First-principles data

Ca$_{12}$Ga$_{8}$Al$_{3}$Si$_{12}$AsN$_{36}$ [P1] by DFT-r2SCAN → atomic volume 12 Å3/atom
Mg$_{3}$TeO$_{6}$ (magnesium orthotellurate) [C2/c] by DFT-r2SCAN → net magnetic moment μ 0.0 Bohr magnetons per atom
PrTh$_{5}$H$_{3}$Se$_{10}$ [P2$_{1}$/m] by DFT-r2SCAN → Wulff-averaged surface energy 0.43 J m⁻², proportion of the equilibrium particle surface occupied by the dominant facet type 31 %, flatness of the crystal's equilibrium form 1.19, particle elongation (Gibbs–Wulff construction) 2.31, particle sphericity from the Wulff construction 0.83, energy of formation of a 5 nm nanocrystal -1.724 eV atom⁻¹
NaHf$_{2}$Nb$_{2}$Ge$_{2}$O (001) surface [P4/nmm] by DFT-PBEsol → vacuum work function 1.7 eV
CaAgCl3 [R3c] by r2SCAN+rVV10 → bulk modulus 42 GPa
Hg$_{4}$CdTe$_{5}$ (mercury cadmium telluride) [P2$_{1}$] by DFT-PBEsol → enthalpy of formation -0.2 eV atom⁻¹
Ir$_{24}$Zn$_{13}$Si$_{11}$ (iridium zinc silicide) [P$\bar{3}$m1] by DFT-r2SCAN → bulk modulus 267 GPa
NaNbS$_{2}$ (sodium niobium sulfide) [P6$_{3}$/mmc], (0001) slab by DFT-r2SCAN → surface energy per unit area 0.8 J m⁻²
HfSnS3 [P21/m] by r2SCAN+rVV10 → calculated density 5.32 g/cm³, E$_{compound}$ − E$_{competing}$ phases 41 meV atom⁻¹, cohesive energy E$_{c}$ 5.14 eV atom⁻¹ [observed: HfSnS3 (orthorhombic, Pnma): density 5.578 g/cm³ (calculated from X-ray cell)]
NiAlSi (nickel aluminum silicide) [F$\bar{4}$3m] by DFT-r2SCAN → calculated density 4.59 g/cm³, E$_{compound}$ − E$_{competing}$ phases -9 meV atom⁻¹, cohesive energy E$_{c}$ 4.83 eV atom⁻¹, electronic DOS g(E$_{F}$) 0.33 per eV per atom
Ni$_{12}$Ge$_{3}$Se$_{2}$ (001) surface [I$\bar{4}$m2], spin-unpolarized by r2SCAN+rVV10 → surface energy per unit area 0.5 J m⁻²
NaLiBe3O4 [C2/m] by DFT-r2SCAN → ion-clamped dielectric constant (r²SCAN) 2.55
GdLu$_{2}$Al$_{5}$O$_{12}$ (gadolinium lutetium aluminum oxide) [I4$_{1}$/acd] by an estimate of Ce³⁺'s light (r2SCAN+U ΔSCF and a learned potential's force constants, scaled to measurement) → predicted energy of the 5d–4f luminescence of Ce³⁺ 2.50 eV
Zn3TeS2 [I-4m2] by DFT-HSE06 → atomic volume 23 Å3/atom
Bi$_{12}$In$_{19}$IrO$_{48}$ (bismuth indium iridium oxide) [R$\bar{3}$] by HSEsol → calculated E$_{g}$^dir 2.56 eV, calculated energy gap including spin-orbit interaction 2.23 eV, calculated density 8.25 g/cm³, E$_{compound}$ − E$_{competing}$ phases 98 meV atom⁻¹
Cu$_{2}$CdSiTe$_{4}$ [I$\bar{4}$] by DFT-HSE06 → enthalpy of formation -0.3 eV atom⁻¹